DFT results

We ran DFT (PBEsol) on IrLaZn (P-6m2, No. 187) (uniaxially strained by +0.8% along [1-100]) (remark: without LO-TO splitting) and found that its highest zone-center phonon is 224 cm-1.
We ran DFT (PBEsol) on MoRu5 (P-62m, No. 189) and found that its density of states within about 0.2 eV of the Fermi level is 0.796 states/eV per atom, its Drude plasma energy (mean over directions) is 5.807 eV, its Drude plasma energy (in the basal plane) is 5.963 eV, its Drude plasma energy (along c) is 5.482 eV, its resistivity times mean free path, ρλ (mean over directions) is 7.625 10⁻¹⁶ Ω m² and its resistivity times mean free path, ρλ (in the basal plane) is 7.266 10⁻¹⁶ Ω m².